Computed values

r²SCAN+rVV10 gives a chlorine interstitial (Clᵢ) in zinc blende indium(III) phosphide (#216) a r_min(Cl–P), charge state q = +1 of 2.19 Å and a r_min(Cl–In), charge state q = -1 of 2.59 Å.